With r2SCAN+rVV10, we obtain for an O atom (in C2H6AlO; bonded to H and Al; accepting an H bond from O) of the adsorbed product of the step O-AlEt2* + H2O → O-AlEt(OH)* + C2H6 (earlier: AlEt3 monomer binds at O-H and loses Et as C2H6) on hydroxylated α-Al2O3(0001) slab carrying 15.3 bridging OH groups per square nanometer of surface (surface coverage 0.73 nm⁻²) (remark: the product may have lower forms) a d_O-H of 0.96 angstrom, a d_O-Al of 1.76 angstrom, a H···A hydrogen-bond length (accepted from O) of 1.63 angstrom and a perpendicular height above the outermost heavy atom of the adsorbate-free substrate of 2.3 angstrom.